(010)-oriented AuRbSeS₂ surface (C2/c), film thickness 12.4 Å | MS0 | conduction band minimum below the vacuum level: 2.45 eV
(010)-oriented Hg₃Se₂Te surface (Cc), film thickness 13.3 Å | DFT (PBEsol) | conduction band minimum below the vacuum level: 4.84 eV